Calculated properties

r2SCAN+rVV10 run on crystalline HfF₄ [C2/c], etch reaction HfF4(s) + 3 HCl(g) → HfFCl3(g) + 3 HF(g) finished: overall reaction energy per atom removed = 3.29 eV
RPBE//r2SCAN+rVV10 run on F-covered monoclinic HfO₂(1̄11), 18.3 F atoms/nm², reaction Hf* + 4 F* + 4 Hacac(g) → Hf vacancy + Hf(acac)4(g) + 4 HF(g) at a top Hf atom (originally bonded to already come out onto the surface, 6.3 Å from its site, and has 6 F), on a reconstructed surface, cell area 1.31 nm² (remark: r2SCAN+rVV10 missed its lab check on which materials etch; the surface has many rebuilt forms, and lower ones may exist; the surface is metastable, as it has a lower form) finished: overall reaction energy per atom removed = 2.93 eV